Simulation summary

According to r2SCAN+rVV10 + harmonic transition-state theory on rescaled rev-vdW-DF2 geometries and vibrations, inward diffusive transport of N at the mixed Al–Ir termination of IrAl(110) (5.9 N/nm² adlayer (3/cell), weakest-bound atom, subsurface ≤ 2.15 Å deep → 2.15–4.3 Å deep, most stable site of each range, rest on the surface) (remark: not checked against measurements; the layer reconstructs the surface, and other reconstructions may be lower) has a log10 of the rate coefficient in 1/s at 200 °C of -14.9, a log10 of the rate coefficient in 1/s at 300 °C of -10.0 and a log10 of the rate coefficient in 1/s at 400 °C of -6.7.

At the HSE06 hybrid DFT level, the N-Li pair (N_O–Li_i) in quartz (SiO2) (space group P3_221) (net magnetization 1 μB (q = -1), 0 μB (q = -2), metastable geometry for q = -2) (remark: one charge is never the lowest (negative U); the pair isn't bound at some charges; from an extrapolated curve; such barriers missed their lab check, and real ones can be far lower) shows a non-radiative electron-capture barrier by Marcus theory, starting from charge state -1 of 0.27 eV.

At the r2SCAN with half a core hole level, an O atom (neighbours Ga at 1.86 Å (which has 4 O), Ga at 1.90 Å (5 O), Ga at 2.13 Å (5 O), Zn at 2.15 Å (3 O); 3.45 Å from the defect) at an O vacancy (charge 0; the missing O was bonded to 2 Ga and 1 Zn; nearest metals Zn at 1.6 Å, Ga at 1.7 Å, Ga at 1.7 Å, Ga at 3.2 Å and Ga at 3.7 Å) in amorphous gallium-zinc oxide (5:1 Ga:Zn) (1 eV broadening applied, energy calibrant: measured ZnO peak) (remark: such values missed their lab check; a learned potential made the glass) shows an O K-edge absorption threshold (taken at a cross-section of 0.25 Mb) of 532.25 eV, a center of gravity of the O K-edge absorption from 528 to 548 eV of 539.56 eV, a photon energy of the 1st of 2 absorption maxima at the oxygen K edge of 535.2 eV and an energy of the 2nd of 2 peaks in the O K-edge XANES of 541.3 eV.

According to a mean-field microkinetic model on r2SCAN+rVV10//rev-vdW-DF2 (worse than guessing on published processes), thermal ALD of Mo2N by sequential MoOCl4, then NH3, then H2 exposures on Mo/N-terminated β-phase Mo2N(001) (doses: 10 Pa for 2 s then 100 Pa for 10 s then 100 Pa for 10 s, with 5 s purges) (remark: this model missed its lab check; the model lacks some of a nitride's states, so a lack of growth may be false; saturation is unsure, as dense layers rebuild the surface; no growth of Mo2N; that may be false, as this functional puts deposition too far uphill) has a net Mo atom uptake per ALD cycle at 400 °C of 0.00 atoms/nm² and a net N atom uptake per ALD cycle at 400 °C of 0.00 atoms/nm².

At the r2SCAN on HSE06 geometries level, the Nb-vacancy pair (Nb_Sn–v_Sn) in tetragonal rutile SnO2 (charge -2, spin 1/2, about C1 symmetry, nucleus: Sn with 6 O at 1.94 to 2.10 Å, 4.73 Å from the atom with the most spin) shows a spin-up minus spin-down electron count in the atom's Voronoi cell of 0.000 electrons.

According to RPBE, a Si dangling bond (backed by two Si and one Ge, a centre of the Pb family) near the interface of SiO2 on strained Si0.75Ge0.25(001), lattice-matched in-plane to Si (0.9 Å into the Si0.75Ge0.25 from interface 1, total charge 0, reaction: Si• + H2 → Si-H + H) (remark: one path at one site in one model; the same calculation in HSE06 missed its lab check) has a reaction energy for infinitely separated reactants and products of 1.33 eV.

According to HSE06 on r2SCAN geometries, a Ga atom (neighbours O at 1.80, 1.82, 1.83 and 1.85 Å; nearest metal Ga at 3.00 Å; 4.55 Å from the defect) at an O vacancy holding one H (charge 0; as H on metal; the missing O was bonded to 3 Ga; nearest metals Ga at 1.6 Å, Ga at 1.8 Å, Ga at 2.3 Å, Ga at 3.3 Å and Ga at 3.7 Å) in amorphous Ga2O3 (remark: not checked against measurements; a learned potential made the glass; this method's Ga and In couplings were 30 to 70% too small in two measured radicals; the isotropic part lacks core polarization; this form is never the stable one in HSE06) has a Ga-69 isotropic HFCC of 94.0 MHz, a principal ⁶⁹Ga hyperfine coupling constant of smallest magnitude of 90.0 MHz, a ⁶⁹Ga hyperfine principal value (intermediate in magnitude) of 90.0 MHz and a ⁶⁹Ga hyperfine tensor eigenvalue of greatest magnitude of 101 MHz.

At the PBEsol on HSE06 geometries level, a vacancy of O next to a vacancy of O in ZrSiO4 (space group I41/amd) (charge -3, spin 1/2, about C1 symmetry, nucleus: O with 1 Si at 1.61 Å and 2 Zr at 2.18 to 2.42 Å, 3.73 Å from the atom with the most spin) (remark: the sign means little, as η is near 1) shows a ¹⁷O quadrupole coupling constant of -2.31 MHz.

According to r2SCAN+rVV10, a single rhodium adatom at an A-type step, with its square microfacet, on Hf(0001) (remark: the slab's magnetism may be an artefact) has an energy change for attachment to the step from the lower terrace, relative to the terrace site of -0.902 eV.

According to r2SCAN molecular dynamics, the recoil ejection of F from the surface of surface of amorphous HfO2, initially bare, where 0.8 O per nm² are each replaced by 2 F (9.467 eV F recoil perpendicular to and away from the surface, site 0.57 Å below the outermost atom, 2 F–Hf surface bonds, cell area 1.19 nm², 0 K, one run) (remark: the fragment may still share charge with the slab where its flight was stopped; a learned potential made the glass) has a F rise (t = 50.77 fs) of 3.57 Å and a F rise (t = 60.87 fs) of 4.06 Å.

At the HSE06-D3//r2SCAN+rVV10 level, WCl5 adsorbed on fluorinated monoclinic ZrO2(-111), with 18.0 F per nm² (coverage 0.75 per nm², intact) (remark: not checked against measurements; the surface is metastable, as it has a lower form; a bond of the surface opens) shows an adsorbate binding energy Eb (more negative = stronger binding) of -1.27 eV.

According to RPBE//rev-vdW-DF2, the reaction CH3CH(CH3)NH2* → CH3CH(CH3)NH* + H* on Ni/Si-terminated NiSi(010) (axes b < a < c) has an ETS − EIS, with the adsorbed reactant as initial state of 0.71 eV and a transition-state energy relative to the gas-phase reactant of 0.04 eV.

At the HSE06 hybrid DFT level, an O vacancy holding one H in amorphous In-Sb oxide (In:Sb = 5:1) (mean over sites, Fermi level at the conduction band minimum, against ½O2 and ½H2) (remark: a learned potential made the glass; not checked against measurements) shows a defect formation energy E^f[X^q] for q = +1 of 2.62 eV.

According to LAK on r2SCAN geometries, an H atom (neighbours In at 1.84 Å (which has 4 O), In at 1.96 Å (5 O); nearest O at 2.62 and 2.68 Å) at an O vacancy holding two H (charge 0; as one H on metal and a hydroxyl; the missing O was bonded to 3 In; nearest metals In at 2.0 Å, In at 2.2 Å, In at 2.3 Å, Zn at 3.0 Å and In at 3.2 Å) in amorphous InGaZnO4 (remark: such values missed their lab check, which had only other elements; a learned potential made the glass; includes a lasting rearrangement of the glass) has a ²H C_Q of 0.063 MHz and a quadrupolar asymmetry parameter ηQ of 0.17.

According to DD-RSH-CAM, interstitial P in MgAl2O4 spinel (space group Fd-3m) (remark: a lower state may be missing; the guest may have taken a host atom's site; not converged with the cell's size; the host's gap may be too wide; this method missed its lab check) has a transition level (-/3-) above Ev of 6.94 eV and a transition level (-/3-) below Ec of 2.29 eV.

According to DD-PBE0 on HSE06 geometries, the Ga-Hf pair (Ga_Al–Hf_Al) in alpha-Al2O3 (space group R-3c) (charge 0, spin 1/2, about C3 symmetry, nucleus: O with 4 Al at 1.86 to 1.99 Å, 4.95 Å from the atom with the most spin, mean of 3 alike) (remark: this charge is never the stable one) has an a_iso(¹⁷O) of -3.37 MHz, an electron–nuclear dipolar coupling constant T for ¹⁷O (A∥ = A_iso + 2T) of -0.64 MHz, a ¹⁷O quadrupole coupling constant of 3.12 MHz and a spin-up minus spin-down electron count in the atom's Voronoi cell of 0.004 electrons.

According to r2SCAN meta-GGA, a Ga atom (bonded to 5 O; 3.60 Å from the defect) at interstitial H (charge -1; as a hydroxyl; nearest metals Ga at 2.4 Å, In at 2.7 Å, Ga at 2.8 Å, Ga at 3.1 Å and Ga at 3.2 Å) in amorphous indium-gallium oxide (1:2 In:Ga) (remark: not checked against measurements; a learned potential made the glass; metals trap two of the electrons, and in HSE06 such forms are almost never as stable as charge +1; includes a lasting rearrangement of the glass; without the cell's charged background, about 0.2 eV higher per unit of positive charge; with the core hole its sign may differ) has an initial-state gallium 1s core-electron binding energy minus its mean value in the film without defects of -0.14 eV and a ΔEB(Ga 1s, initial state) with respect to the same site in the defect-free cell of 0.12 eV.

At the DD-r2SCAN level, antisite B on the N sublattice in h-BN (space group P6_3/mmc) (total spin moment of 1 μB in the -1 charge state and 0 μB in the -2 charge state) (remark: such values missed their lab check) shows a vertical emission energy for radiative capture of an electron by the defect in charge state -1 of 0.41 eV, a Franck-Condon photoionization energy for electron release from charge -2 of 2.62 eV, a vertical optical emission energy, defect to valence band, charge -2 before capture of 4.12 eV and a Franck-Condon photoionization energy for hole release from charge -1 of 6.32 eV.

According to RPBE//rev-vdW-DF2, the HCl* → Cl* + H* step on Si-terminated TaSi2(10-12) carrying a preadsorbed chlorine density of 5.2 per nm² (lateral cell area: 1.53 nm²) (remark: not checked against measurements) has an energy change of the surface reaction, each species adsorbed on its own of -1.18 eV.

According to ωB97X-D3(BJ), the gas-phase oxidative-addition TS for PtCl2(CO) + HBr → PtHBrCl2(CO) (singlet pathway) has an imaginary-mode wavenumber (magnitude) of 640 cm⁻¹, a r(C–Br) for the extra bond linking the two reactants of 4.32 Å, a Mayer bond order for the additional inter-reactant C-Br bond of 0.13 and a Hirshfeld fragment charge (first reactant) of 0.01 e.

According to r2SCAN+rVV10, Pca2₁ ZrO2 with Ga on 9.38% and V on 9.38% of the cation sites (zero stress, single Zr26Ga3V3O64 SQS, single domain, axis 1 ∥ long axis, axis 3 ∥ P (fluorite reference)) (remark: not checked against measurements; the polar phase is strongly distorted) has a piezoelectric coefficient e33 of -1.07 C/m², a piezoelectric coefficient e31 of -2.48 C/m², a piezoelectric coefficient e32 of -1.99 C/m², a piezoelectric coefficient e15 of -0.46 C/m² and a piezoelectric coefficient e24 of 0.88 C/m².

At the HISS level, Ir on the Al site in wurtzite AlN (space group P6_3mc) (total spin moment of 2 μB in the 0 charge state and 3 μB in the -1 charge state) (remark: this method missed its lab check) shows an acceptor level (0/-) above Ev of 3.56 eV and an acceptor level (0/-) below Ec of 3.06 eV.

According to optB88-vdW on rev-vdW-DF2 geometries, an ordered monolayer of the carboxylic acid C8H8O2 (R-COOH → RCOO* + H*, R = benzyl, H* on a surface anion) on clean GaN(10-10) surface (coverage 2.43 molecules nm⁻², 2 per surface cell) (remark: not checked against measurements) has a reaction energy per molecule relative to the uncoated surface and gas-phase molecules (negative = favorable) of -4.17 eV.

At the LAK on r2SCAN geometries level, an H atom (of a hydroxyl; nearest O at 0.973 and 2.23 Å; its O has Ga at 1.93 Å (which has 4 O), In at 2.33 Å (6 O), In at 2.60 Å (6 O)) at interstitial H (charge +1; as a hydroxyl; nearest metals Ga at 2.4 Å, Zn at 2.7 Å, In at 2.7 Å, Ga at 2.8 Å and In at 3.2 Å) in amorphous multicomponent oxide with In, Ga and Zn cations in a mole ratio of 3:2:1 (remark: such values missed their lab check, which had only other elements; a learned potential made the glass) shows a ²H C_Q of 0.278 MHz and a quadrupolar asymmetry parameter ηQ of 0.04.

At the HSE06 ΔSCF on r2SCAN+rVV10 geometries level, a Ru atom (in HO3Ru; bonded to 3 O, and to 2 Ge of the surface) of reacted RuO4 (split into GeHO3Ru (with GeH from the slab, on Ge) and O (on Ge)) on germanium (100) surface in the 2×1 reconstruction with one hydrogen atom bonded to each dimer atom (areal coverage of 0.78 per square nanometer) (remark: its lab check passed, but had no case like this; its calibration, in a metal, may not carry over; other products may be lower; less sure, as electrons probably drifted into a level that the hole pulls down; less sure for a transition metal in a compound) shows a Ru 3d5/2 binding energy (referenced to the vacuum level of the adsorbate-free surface, calibrated to one measured line) of 287.10 eV.

According to r2SCAN+rVV10, the reaction PH2C(CH3)3(g) → PH2* + C(CH3)3* (dissociative adsorption) at neighbouring atoms of two dimers in one row (bare Si and bare Si) on otherwise H-terminated Si(001)-(2×1) (lateral cell area of 2.36 nm²) has a ZPE contribution to the adsorption energy of the precursor state before reaction of 0.04 eV and a zero-point energy correction to the reaction energy from the separated reactants to the product of -0.01 eV.

According to binary-encounter-Bethe (BEB) theory on G0W0 levels//ωB97X-D3(BJ), gaseous Mo(NtBu)F2 (name: (tert-butylimido)difluoromolybdenum) (remark: not checked against measurements) has an electron collisional ionisation rate coefficient in a Maxwellian plasma with kT_e = 2 eV of 4e-16 m³/s, an electron collisional ionisation rate coefficient in a Maxwellian plasma with kT_e = 3 eV of 3.3e-15 m³/s, an electron collisional ionisation rate coefficient in a Maxwellian plasma with kT_e = 5 eV of 2.3e-14 m³/s and an electron collisional ionisation rate coefficient in a Maxwellian plasma with kT_e = 10 eV of 1.3e-13 m³/s.

At the HSE06 hybrid DFT level, an N vacancy near the interface of SiO2 on GaN(1-100) (4.4 Å into the GaN from interface 1, at a site bonded to 4 Ga) (remark: one site in one model; this method missed its lab check) shows a position of the vertical 0 → -1 level above the top of the valence band of GaN of 3.78 eV, a Franck-Condon shift in the final state of the 0 → -1 charge transition of 0.70 eV, a position of the vertical -1 → 0 level above the top of the valence band of GaN of 2.33 eV, a Franck-Condon shift in the final state of the -1 → 0 charge transition of 0.76 eV and a ΔQ = (Σ mi ΔR_i²)^½ between charge states 0 and -1 of 3.1 amu^½ Å.

At the collision-limit rate theory on r2SCAN-D4//ωB97X-D3(BJ) level, the gas-phase ligand exchange Ta(C2H5)F4 + Zn(C2H5)2 → Ta(C2H5)2F3 + Zn(C2H5)F (remark: not checked against measurements; no saddle was found, and the real rate may be far lower; one step's saddle wasn't found in DFT) shows a base-10 logarithm of an upper limit to the limiting high-pressure rate constant k∞ in cm³ molecule⁻¹ s⁻¹ at 100 °C of -18.4, a base-10 logarithm of an upper limit to the limiting high-pressure rate constant k∞ in cm³ molecule⁻¹ s⁻¹ at 200 °C of -16.5, a base-10 logarithm of an upper limit to the limiting high-pressure rate constant k∞ in cm³ molecule⁻¹ s⁻¹ at 300 °C of -15.2 and a base-10 logarithm of an upper limit to the limiting high-pressure rate constant k∞ in cm³ molecule⁻¹ s⁻¹ at 400 °C of -14.4.

At the RPBE on rescaled rev-vdW-DF2 geometries level, substitutional Ir at a top-layer Al site of the Al-terminated NiAl(100) surface (remark: the same calculation in rev-vdW-DF2 missed its lab check on pure metals) shows an energy of segregation from the corresponding site 5.7 Å deep to this site (negative if favorable) of -1.42 eV.

According to r2SCAN+rVV10 + harmonic transition-state theory on rescaled r2SCAN geometries and vibrations, Cl interstitial migration in hexagonal AlTa2C (space group P6_3/mmc) (along the fastest axis, which lies in the (001) plane, Cl2 pressure of 1 bar, dilute-solution approximation, ignoring compound phases) (remark: not checked against measurements) has a base-10 logarithm of the permeability in atoms per meter per second at 100 °C of -42.1, a base-10 logarithm of the permeability in atoms per meter per second at 400 °C of -15.4 and a base-10 logarithm of the permeability in atoms per meter per second at 800 °C of -3.0.

At the DFT (PBEsol) level, perovskite SrZrO3 with 4 Sn for Zr in 8 formula units (one quasi-random cell, stress-free, space group P-1, pseudocubic axes a ≤ b ≤ c, single domain at 0 K and fixed strain) (remark: the same calculation in r2SCAN+rVV10 missed its lab check) shows a smallest principal static dielectric constant εs,min of 21.8, an intermediate principal static dielectric constant of 24.3 and a largest principal component of the total (electronic + ionic) static dielectric tensor of 25.2.